Simulation summary

formula; symmetry; system; theory; off-centre shift of magnesium relative to the lattice site [Å]
hexagonal InN; -; Mg substituting for In (Mg(In)), charge -1; r2SCAN; 0.01
zinc-blende GaSb; F4̄3m; Mg substituting for Ga (Mg(Ga)), charge -1; r2SCAN; 0.00